DFT results

Crystal & Symmetry & Case & Method & Remark & Substitution energy [eV] \\
\hline
CaNi8Y3 & Cm & substitutional zinc impurity at the nickel site (site 3 of 4), site fraction 1/24 & r2SCAN+rVV10 & doubtful: it includes the strain energy of another functional's geometry & -0.13 \\
In3La3Rh2 & P31m & substitutional cadmium impurity at the indium site, site fraction 1/9 & r2SCAN+D3(BJ)-ATM+SOC & doubtful: it includes the strain energy of another functional's geometry & 0.40 \\
MoTaW6 & Cmmm & substitutional lead impurity at the molybdenum site, site fraction 1/4 & SevenNet-l3i5 (machine-learned potential) & - & 2.93 \\
GaInO4Zn & R3m & substitutional niobium impurity at the indium site, site fraction 1/4 & LDA & doubtful: it includes the strain energy of another functional's geometry & -0.53 \\